{"formula": "Fe4GeC12O12S4", "sg": "P-1", "xc": "r²SCAN", "high-frequency dielectric constant ε∞ (r2SCAN)": 3.36}
{"formula": "NiPtAl2", "sg": "P4/mmm", "case": "(102) surface, no spin", "xc": "r²SCAN", "surface energy γ [J/m2]": 1.4}
{"formula": "Pd4S", "sg": "P-42_1c", "xc": "r²SCAN", "modulus of elasticity in shear [GPa]": 39, "tensile modulus [GPa]": 108}
{"formula": "Tb4CuS3 (01-15)", "sg": "R-3m", "xc": "r²SCAN", "work function [eV]": 2.7}
{"formula": "SrSn3Se4", "sg": "Pm", "xc": "r2SCAN+rVV10", "mass per unit volume [g/cm3]": 5.69, "energy relative to competing phases [meV per atom]": 31, "energy of cohesion [eV per atom]": 3.82}
{"formula": "KGd(CO3)2", "sg": "C2/c", "xc": "an estimate of Ce³⁺'s light (r2SCAN+U ΔSCF and a learned potential's force constants, scaled to measurement)", "estimated Ce³⁺ 5d→4f emission energy [eV]": 3.16}
{"formula": "AgCuHgSnTe4 (110)", "sg": "I-4", "xc": "r²SCAN", "surface energy γ [J/m2]": 0.3}
{"formula": "La13Ga2 (212)", "sg": "P-1", "xc": "r²SCAN", "surface energy γ [J/m2]": 0.8}
{"formula": "GaBi (001)", "sg": "P4/nmm", "xc": "r2SCAN+rVV10", "surface energy γ [J/m2]": 0.2}
{"formula": "BeGeP2", "sg": "I-42d", "xc": "DD-RSH-CAM with spin-orbit coupling", "calculated band gap [eV]": 1.7}
{"formula": "TiTa5C6", "sg": "C2/m", "case": "neutral v_C center", "xc": "r²SCAN", "vacancy-induced change in total magnetic moment [μB]": 0.00}
{"formula": "SrCa26F54", "sg": "Fm-3m", "xc": "r²SCAN", "formation energy [eV per atom]": -4.3}
{"formula": "Sc2IrO6", "sg": "P321", "xc": "r²SCAN", "K0 [GPa]": 172}
{"formula": "Mg2SnGeN4", "sg": "Pmn2_1", "xc": "HSE06", "calculated band gap [eV]": 2.7}
{"formula": "InSe", "sg": "P-3m1", "xc": "r2SCAN+rVV10", "formation energy [eV per atom]": -0.6, "experiment": "InSe (phase not stated): formation enthalpy = -28 kcal/mol (298 K)"}
{"formula": "TiGa4C4", "sg": "P-3m1", "xc": "PBEsol", "modulus of elasticity in shear [GPa]": 108, "tensile modulus [GPa]": 267}
{"formula": "Ba2BiSbO6", "sg": "C2/m", "case": "no spin", "xc": "r2SCAN+rVV10", "mass per unit volume [g/cm3]": 7.49, "energy of cohesion [eV per atom]": 5.00}
{"formula": "RhP3", "sg": "Im-3", "case": "no spin", "xc": "r²SCAN", "mass per unit volume [g/cm3]": 5.03, "energy of cohesion [eV per atom]": 4.57, "density of states at the Fermi level [per eV per atom]": 0.052, "experiment": "RhP3 (skutterudite, Im-3): density = 5.05 g/cm³ (298 K, X-ray density)"}
{"formula": "zinc-blende SiC", "case": "N_C center", "xc": "a hydrogen-like model (on r2SCAN's band mass)", "remark": "a hydrogen-like estimate", "HSE06 donor ionization energy [eV]": 0.04, "deepest defect level from the nearest band edge (HSE06) [eV]": 0.04}
{"formula": "K2SrCdSb2", "sg": "Pmc2_1", "xc": "HSE06", "calculated minimum direct band gap [eV]": 0.87, "calculated Eg^SOC [eV]": 0.68}
{"formula": "Sc4ZrN5", "sg": "Immm", "case": "Co_i center", "xc": "r²SCAN", "Co binding energy (one added atom) [eV]": -5.89, "relaxation volume Ω_rel of an interstitial cobalt atom [Å^3]": 14.9, "difference in total cell magnetic moment (with minus without one interstitial Co atom) [μB]": 0.00}
{"formula": "YIn7Sb24S48", "sg": "Cm", "xc": "HSE06+D3", "calculated Eg^SOC [eV]": 1.80, "mass per unit volume [g/cm3]": 4.54, "energy relative to competing phases [meV per atom]": 123}
{"formula": "ZnBe2Te3", "sg": "Cc", "xc": "r²SCAN", "mass per unit volume [g/cm3]": 5.27, "energy relative to competing phases [meV per atom]": 10, "energy of cohesion [eV per atom]": 3.14}
{"formula": "Zr3Ge", "sg": "P4_2/n", "xc": "r2SCAN+rVV10", "K0 [GPa]": 118}